Calculated properties

r²SCAN gives Rh2O3(II)-type gallium sesquioxide an E_f of -2.01 eV per atom. In the lab, Ga2O3 (β, monoclinic, C2/m) shows a formation enthalpy of -1089.1 kJ/mol, or -2.2576 eV/atom.